Crystal  Space group  System  Theory  Remark  Result
amorphous indium gallium zinc oxide with an atomic ratio of In:Ga:Zn = 1:3:2  -  Ga atom (bonded to 5 O; to 4 O without the defect; 2.87 Å from the defect) at interstitial H (charge -1; as a hydroxyl; nearest metals Ga at 2.5 Å, Zn at 2.5 Å, Zn at 2.6 Å, Ga at 2.7 Å and In at 2.9 Å)  DFT (r2SCAN)  such values missed their lab check; a learned potential made the glass; metals trap two of the electrons, and in HSE06 such forms are almost never as stable as charge +1; includes a lasting rearrangement of the glass  ⁷¹Ga quadrupole coupling constant (C_Q) 11.1 MHz; quadrupole asymmetry parameter η 0.87
gas-phase dissociation MgCp(OtBu)⁻ → MgCp + OtBu⁻  -  -  ωB97M-V//ωB97X-D3(BJ)  not checked against measurements; the ion is at best metastable  ΔE of dissociation at 0 K 2.40 eV
zircon (ZrSiO4)  -  Y-for-Zr substitution neighboring the O vacancy, lowest-energy configuration for each charge state  DFT (r2SCAN)  not checked against measurements  minimum eigenvalue of the elastic dipole tensor P(q = -1), electron chemical potential at the VBM (positive for a defect that expands the host) 2.5 eV; intermediate principal double-force moment of the defect (elastic dipole, positive = expansive), charge -1, Fermi level at the top of the valence band 7.2 eV; P_max(q = -1, EF = E_VBM), largest eigenvalue of the elastic dipole tensor (positive = expansion) 8.1 eV
anatase (TiO2)  -  Sn-for-Ti substitution, spin-polarized, total moment 1 μB at charge state +1 and 0 μB at charge state 0  DD-r²SCAN  such values missed their lab check  vertical PL energy, conduction band electron captured by the defect at q = +1 1.81 eV
surface-bound MoOI on silicon-terminated Mo5Si3(110)  -  -  optB88-vdW//rev-vdW-DF2  the same calculation in rev-vdW-DF2 missed its lab check on binding energies  Gibbs adsorption energy within the harmonic approximation at 200 °C and 10 Pa -3.80 eV; Gibbs adsorption energy within the harmonic approximation at 300 °C and 10 Pa -3.50 eV; Gibbs adsorption energy within the harmonic approximation at 400 °C and 10 Pa -3.19 eV
monoclinic HfO2  No. 14  Nb-for-Hf substitution neighboring interstitial O, charge 0, spin 1/2, about C1 symmetry, nucleus: O with 3 Hf at 2.05 to 2.10 Å, 4.4 Å from the atom with the most spin  DD-PBE0 on HSE06 geometries  this charge is never the stable one  isotropic part of the ¹⁷O hyperfine tensor -5.08 MHz; A_dip(¹⁷O) (A∥ = A_iso + 2A_dip) -3.04 MHz; ∫(ρ↑ − ρ↓) dV over the atom's Voronoi cell 0.017 electrons
tetragonal P42/nmc Hf0.5Zr0.5O2 with Y and P substituting 3.12% and 3.12% of the cations, respectively  -  fully relaxed Hf15Zr15YPO64 supercell, one special quasi-random structure  HSE06 on r²SCAN+rVV10 geometries  not checked against measurements  offset of the highest occupied level from that of the polar Pca2_1 phase, aligned at the anions -0.27 eV; conduction-band offset relative to the polar Pca21 phase (anion-aligned) 0.14 eV
Ir3Ta  Pm-3m  cleavage on the (111) plane, L12 structure  DFT (r2SCAN)  this method missed its lab check; leaves out plastic flow and lattice trapping  lowest mode-I Griffith critical stress intensity KG among all crack-front directions 1.89 MPa m^0.5; mode I critical stress intensity factor from the Griffith criterion, maximized over crack-front directions 1.90 MPa m^0.5
amorphous indium gallium zinc oxide with an atomic ratio of In:Ga:Zn = 10:1:1  -  In atom (bonded to 5 O at 2.06 to 2.19 Å), non-defective cell, melt-quench realization 6  LAK on r²SCAN geometries  such values missed their lab check, which had only other elements; a learned potential made the glass; the sign means little, as η is near 1  indium-115 quadrupolar coupling C_Q 128 MHz
α-cristobalite SiO2(101) with 4.9 single silanols per nm²  -  band of the bend of OH bonded to Si (mixed with the Si-O stretch of OH bonded to Si; motion of the slab's own bonds; the lower in wavenumber of 2 such; 3 modes per cell) at the reacting site after the step Zn-O-H* + HfCl4 → Zn-O-HfCl3* + HCl (earlier: ZnMe2 binds at O-H and loses Me as CH4, then H2O replaces the grafted group's Me with OH, releasing CH4), 1.6 nm² cell  r²SCAN+rVV10  such values missed their lab check in r2SCAN+rVV10; the product may have lower forms  harmonic frequency ω of the band's lowest-frequency mode 867 cm⁻¹; position of the band's highest-lying mode in the harmonic approximation 917 cm⁻¹; band position in the harmonic approximation with the electric vector perpendicular to the surface 915 cm⁻¹; harmonic frequency ω as probed by a surface-parallel IR field 894 cm⁻¹
monoclinic (P21/c) HfO2 with La on 12.5% of the cation sites, Si on 6.25% of the cation sites and compensating vacancies on 3.12% of the O sites  -  stress-free, one quasi-random Hf26La4Si2O62 cell  r²SCAN+rVV10  a more distorted form of the stress-free monoclinic phase is lower  effective coordination number of lanthanum 6.4; average bond distance of La to its bonded neighbors 2.385 Å; effective coordination number of hafnium 6.3; average bond distance of Hf to its bonded neighbors 2.114 Å; effective coordination number of silicon 4.8; average bond distance of Si to its bonded neighbors 1.736 Å
clean GaP(110)  -  etch step *GaCl + Cl2(g) → *GaCl-Cl + Cl (on 1 P), where Cl is shared with Ga (Cl2 splitting its Cl-Cl bond; once the site has reacted with 1 Cl2), cell area 1.25 nm²  rev-vdW-DF2//r²SCAN+rVV10  not checked against measurements; a barrierless path may exist; a higher saddle may lie on the way; a lower path may exist; the molecule first splits at other atoms; the saddle covers only a later part of the step  activation energy relative to the start of the reaction path 0.80 eV; ΔE‡ measured from the separated reactants -1.92 eV
beta-SiC  -  Mn at an interstitial site, defect charge +1, concentration 1e20 cm⁻³, carrier-phonon scattering not included  PBEsol (partly with r²SCAN force constants) + T-matrix and Boltzmann transport  the same calculation in r2SCAN missed its lab check on dopants that give free carriers; the defect's scattering is probably a little low; may not be converged in the phonon mesh  κL (300 K, massless defect, IFC perturbation only) 319 W m⁻¹ K⁻¹
CoSi2  No. 225  Cu at an interstitial site  PBEsol on r²SCAN geometries  not checked against measurements; it pushes an atom of Co off its site  heat of solution of Cu from bulk copper 0.47 eV
NiSi  No. 62  unsupported (010) film with a thickness of 3 nm, made, 18 atomic planes, ordered array of 3.5 N adatoms per nm² on the upper surface  DFT (r2SCAN)  -  DOS(EF) normalised by the number of atoms in the conductor 0.252 states/(eV atom)
gas-phase reaction TaBr3F2 + HF → TaBr2F3 + HBr  -  -  ωB97M-V//ωB97X-D3(BJ)  this method missed its lab check on transition metals' reaction enthalpies  ΔH_rxn at 298 K -34.9 kJ/mol; Gibbs free energy change for the reaction at 100 °C and 1 bar -40.8 kJ/mol; Gibbs free energy change for the reaction at 200 °C and 1 bar -42.5 kJ/mol; Gibbs free energy change for the reaction at 300 °C and 1 bar -44.2 kJ/mol; Gibbs free energy change for the reaction at 400 °C and 1 bar -45.9 kJ/mol
gaseous MoCl5(thf)⁺  -  singlet, cation of: pentachloro(tetrahydrofuran)molybdenum  r²SCAN-D4//ωB97X-D3(BJ)  -  ΔE_elec(triplet − singlet) 0.96 eV
zero-bias MIM junction of FE Hf0.5Zr0.5O2(111) (Pca2_1) with Ru(0001) on both sides  -  6 cation planes thick, ordered alloy, hcp Ru strained to fit the film, abrupt single-domain model, polarization counted from cubic fluorite, with Zn in place of all the outermost cations and 1 O removed for each outermost cation at its top interface, polarized toward the top interface  RPBE on r²SCAN+rVV10 geometries  not checked against measurements  electric field in the film perpendicular to the interfaces (positive in the polarisation direction) 5.0 MV/cm
the reactant complex of the gas-phase protolysis Sn(CH3)F3 + HF → SnF4 + CH4  -  singlet  ωB97M-V//ωB97X-D3(BJ)  not checked against measurements  ΔH_298 with respect to the isolated reactants -30.0 kJ/mol
amorphous In-Ga-Zn oxide (In:Ga:Zn = 3:2:1)  -  Ga atom (neighbours O at 1.81, 1.88 and 1.92 Å; H at 1.53 Å; nearest metal Zn at 2.75 Å; 1.53 Å from the defect) at an O vacancy with two H 2.1 and 4.1 Å away (charge +2; as one H on metal and a hydroxyl; the missing O was bonded to 1 In and 2 Ga; the metals nearest to the vacant site are Ga at 2.4 Å, In at 2.5 Å, Ga at 2.6 Å, In at 3.2 Å and In at 3.3 Å)  HSE06 ΔSCF on r²SCAN geometries  not checked against measurements; a learned potential made the glass; without the cell's charged background, about 0.2 eV higher per unit of positive charge  core-electron binding energy shift ΔCEBE of Ga 2p from the Ga mean in the defect-free film 0.06 eV
reaction Si3H8* → SiH3SiH2* + SiH3* on Ni-terminated δ-Ni2Si(100) (axes b < a < c) precovered with 13.4 Si per nm²  -  supercell area of 1.05 nm²  harmonic transition-state theory on optB88-vdW//rev-vdW-DF2  the same calculation in rev-vdW-DF2 missed its lab check on clean surfaces' barriers; the surface itself rearranges  log10 of the rate constant of the forward reaction in s⁻¹ at 200 °C 4.2; log10 of the rate constant of the forward reaction in s⁻¹ at 300 °C 5.6; log10 of the rate constant of the forward reaction in s⁻¹ at 400 °C 6.5; log₁₀(k_−1/s⁻¹), reverse step, per site with θ = 1 for each reacting adsorbate, T = 300 °C -6.0; log10 of the reactive uptake coefficient per gas-surface collision at T = 300 °C -4.9
amorphous Ga-Zn oxide (Ga:Zn = 1:5)  -  Ga atom (bonded to 4 O at 1.82 to 1.88 Å), defect-free, quenched sample 5  r²SCAN with semicore states  such values missed their lab check; a learned potential made the glass  ⁷¹Ga quadrupole coupling constant (C_Q) 12.2 MHz
theta-Al2O3  No. 12  O vacancy neighboring the O vacancy, charge +1, spin 1/2, on the O site with 3 Al at a mean 1.83 Å and the O site with 3 Al at a mean 1.79 Å, about C1 symmetry, nucleus: Al with 2 O at 1.78 to 1.81 Å, with the most spin  r²SCAN on HSE06 geometries  this charge is never the stable one; the sign means little, as η is near 1  ²⁷Al quadrupolar coupling constant 15.7 MHz
amorphous indium gallium zinc oxide with an atomic ratio of In:Ga:Zn = 1:2:1  -  Ga atom (neighbours O at 1.89, 1.90, 1.93 and 2.25 Å; H at 1.62 Å; nearest metal Zn at 2.91 Å; 1.62 Å from the defect) at an O vacancy holding two H (charge 0; as two H on metals; the missing O was bonded to 2 Ga and 1 Zn; nearest metals Ga at 1.7 Å, Zn at 2.6 Å, Ga at 2.6 Å, Ga at 3.1 Å and Ga at 3.1 Å)  DFT (r2SCAN)  such values missed their lab check; a learned potential made the glass; includes a lasting rearrangement of the glass  ⁷¹Ga quadrupole coupling constant (C_Q) 25.6 MHz; quadrupole asymmetry parameter η 0.39